According to DFT-PBEsol, LuTlS2 in R-3m, No. 166 (lattice parameters set to LuTlSe2 values) has a mean distance to the nearest neighbour of 2.884 Å and a mean distance from the S site to its 3 nearest neighbours of 2.737 Å.